Computed values

With r²SCAN, we obtain for the vacancy-H pair (V_O–H_i) in wurtzite beryllium oxide (q = -1, point group Cs) an average distance between the defect H atom and 2 neighboring Be atoms of 1.364 Å and a total spin moment m_spin of 0 μB.
Calculations on the band of the C-C stretch of CH bonded to two C and Ru (mixed with the bend of CH bonded to two C and Ru; the lower in wavenumber of 2 such; 2 modes per cell) at the reacting site before the step O-Ru(EtCp)* + N2H4 → O-Ru(NHNH2)* + EtCpH (earlier: Ru(EtCp)(dmpd) binds at O-H and loses dmpd as Hdmpd; dmpd = 2,4-dimethylpentadienyl) on α-cristobalite SiO2(101) with 4.9 single silanols per nm² (1.6 nm² cell) with rev-vdW-DF2 (remark: not checked against measurements) yield an IR intensity per cell from the dynamic dipole normal to the surface of 0.7 km/mol.
Calculations on the N-Li pair (N_O–Li_i) in m-hafnium oxide (charge 0, on the O site with 4 Hf at 2.14 to 2.25 Å, atom: N with 1 Li at 2.09 Å, 4 Hf at 2.14 to 2.22 Å and 3 O at 2.61 to 2.68 Å, part of the defect) with HSE06 ΔSCF on r2SCAN geometries (remark: such values missed their lab check) yield a N 1s core-level binding energy shift relative to substitutional N on the O site in charge state -1 of 0.39 eV.
With HSE06, we obtain for an O vacancy with 2 N in place of 2 O beside it near the interface of amorphous Al2O3 on amorphous InGaZnO4 (in the amorphous Al2O3, 0.4 Å away from interface 2) (remark: one site in one model; shallow levels aren't counted; involves a charge at which two N have bonded as N2 or its anion; the defect moves or rebonds away from this site; includes a wider rearrangement of the stack) a lowest-formation-energy charge state with the Fermi level at the valence band edge of amorphous InGaZnO4 of 6 e.
With harmonic transition-state theory on r2SCAN+rVV10//rev-vdW-DF2, we obtain for the bond scission H2O(a) → OH(a) + H(a) on Mo(321) with an ethylbenzene adlayer of 1.2 molecules/nm² (1.67 nm² cell, PhEt: ethylbenzene) (remark: the same calculation in rev-vdW-DF2 missed its lab check on clean surfaces' barriers; any barrier to entering the layer is left out) a log10(reaction probability per collision from the gas) at 300 °C, site blocking by the layer ignored of 0.0.
With r2SCAN+rVV10, we obtain for 4H-SiC(11-20) + 14.9 HCl/nm² (adsorbed on the bare surface) (cell area 1.07 nm²) (remark: a rebuilt layer, which a real surface needn't reach) a mean net atomic charge (Bader) before modification, surface Si that gains 1 added Cl neighbours of 2.79 e, a Q_Bader (mean, after modification) of surface Si bonded to 1 added Cl of 2.93 e, a mean Si–C back-bond length before modification, for back bonds that stay intact, surface Si bonded to 1 of the added Cl of 1.827 Å and a mean d(Si–C) of intact back bonds, post-modification, surface Si with 1 added Cl of 1.863 Å.
With r2SCAN on HSE06 geometries, we obtain for Mn on Ga's site next to interstitial H in wurtzite GaN (space group P63mc) (charge 0, spin 5/2, about C3v symmetry) a spin population summed over all Ga atoms of 0.11 electrons, a spin population summed over all H atoms of 0.12 electrons, a spin population summed over all Mn atoms of 4.31 electrons and a spin population summed over all N atoms of 0.46 electrons.
Calculations on an In atom (bonded to 5 O; 3.68 Å from the defect) at an O vacancy (charge +2; the missing O was bonded to 2 In, 1 Ga and 1 Zn; nearest metals In at 2.0 Å, Ga at 2.1 Å, In at 2.6 Å, Zn at 2.8 Å and Zn at 3.2 Å) in amorphous 3:1:2 indium-gallium-zinc oxide with r²SCAN (remark: not checked against measurements; a learned potential made the glass; includes a lasting rearrangement of the glass; without the cell's charged background, about 0.2 eV higher per unit of positive charge; with the core hole its sign may differ) yield an initial-state In 1s core-level binding energy shift relative to the In average in the defect-free film of 0.20 eV and a defect-induced initial-state shift in the In 1s binding energy of the same atom of -0.20 eV.
Calculations on the Si-Zn pair (Si_Ga–Zn_Ga) in β-gallium oxide (charge +1, spin 1/2, on the Ga site with 4 O at a mean 1.84 Å and the Ga site with 4 O at a mean 1.84 Å, about C1 symmetry, nucleus: Ga with 6 O at 1.93 to 2.07 Å, 2.03 Å from the atom with the most spin) with DD-PBE0 on HSE06 geometries yield a ⁶⁹Ga quadrupole coupling constant of 11.6 MHz and a Voronoi atomic spin population ρ of -0.006 electrons.
With PBEsol ΔSCF on r2SCAN+rVV10 geometries, we obtain for an N atom (bonded to 3 C, and to Ti of the surface) of intact adsorbed NEt3 on anatase TiO2(001) hydroxylated to 4.7 terminal OH groups/nm² (adsorbate coverage of 0.78 per nm²) (remark: not checked against measurements; the real surface's full reconstruction is left out; at best metastable, as a reacted form is lower) a core-level N 1s binding-energy shift (relative to N bonded to 3 C in gaseous NEt3) of 0.35 eV.
With r2SCAN+rVV10, we obtain for the etch step H2O2(g) → H2O (near the surface, with no covalent bond to it) + O (on the site's neighbour Si and a further Si), with the surface's Si-Si parted (the first reaction of H2O2 near the Si-Si back bond of (*Si)2(*SiH)SiH; biaxially strained by -2%) on Si(100)-(2×1), with one H on each dimer atom (1.14 nm² cell) a zero-point contribution to the activation barrier measured from the adsorbed reactant of -0.08 eV, a change in zero-point energy from the separated reactants to the transition state of -0.04 eV and a change in zero-point energy upon adsorption, before reaction of 0.04 eV.
With rev-vdW-DF2, we obtain for an ordered monolayer of the alkyne C10H18 (R-C≡CH → RCC* + ½ H2, R = octyl) on Ir(111) (clean surface) (4.49 molecules per square nanometre, with 2 in the computational cell) (remark: this kind of calculation missed its lab check; such tilts were far too large) a mean θ_tilt (tail axis to surface normal) of 37.5 °.
With r²SCAN, we obtain for an O atom (neighbours Ga at 1.87 Å (which has 5 O), In at 2.08 Å (4 O), In at 2.21 Å (5 O); 1.61 Å from the defect) at an O vacancy (charge +2; the missing O was bonded to 2 In, 1 Ga and 1 Zn; nearest metals In at 2.1 Å, Ga at 2.4 Å, In at 2.7 Å, Zn at 2.7 Å and In at 3.5 Å) in amorphous 2:1:1 indium-gallium-zinc oxide (remark: not checked against measurements; a learned potential made the glass; without the cell's charged background, about 0.2 eV higher per unit of positive charge; with the core hole its sign may differ) an initial-state O 1s core-level binding energy shift relative to the O average in the defect-free film of 0.64 eV and a defect-induced initial-state shift in the O 1s binding energy of the same atom of 0.68 eV.
With rev-vdW-DF2, we obtain for the surface reaction CHCHCC_ads → C2H2_ads + C2_ads at the Co/Si-terminated (110) surface of CoSi2 (remark: this method missed its lab check) an activation barrier relative to the adsorbed reactant of 1.15 eV.
With HISS, we obtain for the C-vacancy pair (C_Al–V_O) in α-alumina (N↑ − N↓ equivalent to 0 μB at q = +1 and 1 μB at q = 0, higher-lying local minimum at q = 0) (remark: one charge is never the lowest (negative U); such values missed their lab check) a vertical emission energy for radiative electron capture at charge state +1 of 2.35 eV, an optical ionization energy (vertical) for electron detrapping from charge 0 of 5.79 eV, a vertical PL energy, valence band hole captured by the defect at q = 0 of 3.65 eV and a vertical photoionization energy for hole emission from charge state +1 of 7.10 eV.
With rev-vdW-DF2, we obtain for an ordered monolayer of the carboxylic acid C12H22O2 (R-COOH → RCOO* + ½ H2, R = undec-10-enyl) on Rh(111) (clean surface) (4.02 molecules per square nanometre, with 1 in the computational cell) (remark: not checked against measurements) a per-molecule reaction energy ΔE_r (from the uncoated surface and gaseous reactant, ΔE_r < 0 favorable) of -1.64 eV, a monolayer formation energy per unit area from the uncoated surface and the gas (negative if favourable) of -6.6 eV/nm² and a WF of the uncoated surface of 5.47 eV.
With PBEsol, we obtain for a 2-atom Mg cluster on β-Si3N4(10-10) with 4.5 NH2 and 4.5 NH per nm² (no reaction with the surface) (remark: the same calculation in r2SCAN+rVV10 missed its lab check) an energy change on going from the flat-lying to the heaped or upright form of -0.14 eV.
Calculations on an O atom (bonded to 3 In and 1 Ga; to 3 In without the defect; 3.73 Å from the defect) at interstitial H (charge +1; as a hydroxyl; nearest metals Ga at 2.4 Å, Ga at 2.4 Å, In at 2.8 Å, In at 2.9 Å and Ga at 3.0 Å) in non-crystalline In-Ga oxide of metal composition In:Ga = 1:1 with HSE06 on r2SCAN geometries (remark: such values missed their lab check; a learned potential made the glass; includes a lasting rearrangement of the glass; the sign means little, as η is near 1) yield a ¹⁷O NMR quadrupolar coupling parameter C_Q of 2.39 MHz.
With ωB97M-V/SMD//B3LYP-D4, we obtain for the Ti–O cleavage reaction Ti(OSiH3)2(OH)–OSiH3 + H2O2 in water (titanium silicate cluster model, O–O bond unbroken) (plus 3 explicit H2O, etchant conc. 1 M, route beginning with attachment of the incoming group to the metal) (remark: this method missed its lab check; includes the metal's uptake of water; the metal may hold too few waters; forms with a further bridge, which can be much lower, were left out) an electronic energy of the entrance-channel complex relative to the separated-reactant asymptote of -65.9 kJ/mol, an electronic energy of the first transition state (Ti-O bond formation) relative to the separated reactants of -50.7 kJ/mol, an electronic energy of intermediate I1 (bond retained, non-aqua ligand newly attached to the metal) measured from the separated-reactant limit of -48.1 kJ/mol, a ΔE_elec of transition state TS2 (3-fold H transfer) vs. separated reactants of -24.0 kJ/mol, a second-intermediate electronic energy (bond not yet cleaved, incoming non-water group coordinated to the metal, zero at infinitely separated reactants) of -76.2 kJ/mol and a ΔE_elec of the third TS (2 H transfers) relative to the isolated reactants of -40.9 kJ/mol.
With HSE06-D3(BJ)//r2SCAN+rVV10, we obtain for the etch step Cl2(g) → Cl (held as an anion, near the surface but with no covalent bond to it) + Cl (on a further Ge and a further Si), with the surface's Ge-Si parted (the first reaction of Cl2 near the Si-Ge back bond of (*Ge)2(*GeCl)SiCl) on (2×1) Si0.5Ge0.5(100) with one chlorine atom chemisorbed on each atom of the surface dimers (near the site: one Ge that starts bonded to Si at 2.38, Ge at 2.44, Ge at 2.44 and Ge at 2.45 Å, 1.22 nm² cell) (remark: not checked against measurements; one random arrangement of the alloy) a pre-reaction adsorption energy (negative = favorable) of -0.21 eV and an energy change on forming the product from the separated reactants of -0.05 eV.
Calculations on the first TS of the aqueous Si(GeH3)(OH)2-GeH3 + HF reaction (Si-Ge bond breaking, cluster model of SiGe) (1 further explicit water, etchant at 1 mol/L, associative path; at this point: Si-F forms and 2 H transfers) with ωB97M-V/SMD//B3LYP-D4 yield a Si-Ge Wiberg bond order (bond to the leaving group) of 0.91, an IAO atomic charge at the Si centre of 1.19 e, a net atomic charge of the leaving Ge from IAO population analysis of 0.16 e and a forming-bond Si–F Wiberg index of 0.31.
Calculations on Sb segregated to the coincidence interface between Mo(001) and TiN(001) (one solute atom per 0.79 nm², with TiN strained -0.7% and -0.7% to fit a 8:9 surface-cell match at 45° rotation) with RPBE (remark: the same calculation in r2SCAN missed its lab check; an idealized interface, with no sites tried inside the TiN) yield a Rice-Wang embrittlement energy per solute atom, signed negative for embrittlers and positive for cohesion enhancers, solute ending up on the Mo fracture surface of -2.11 eV.
With r²SCAN, we obtain for an O atom (bonded to 2 Ga and 1 Zn at 1.83 to 1.97 Å) in amorphous 1:3:2 indium-gallium-zinc oxide (defect-free quenched configuration #6) (remark: such values missed their lab check; a learned potential made the glass) a ¹⁷O NMR quadrupolar coupling parameter C_Q of 4.68 MHz and an asymmetry parameter η of the electric field gradient tensor of 0.41.
With r2SCAN+rVV10, we obtain for a lone Cu adatom on two epitaxial Ni monolayers strained to the in-plane lattice of the underlying Ru(0001) (remark: this method missed its lab check on metal adatoms; a lower site may have been missed; the adatom is metastable, as it's lower once it enters or rearranges the surface; it's partly embedded in the top layer; the added element's arrangement is assumed) an adatom adsorption energy, E_ads = E(slab+atom) − E(slab) − E(atom) of -3.450 eV.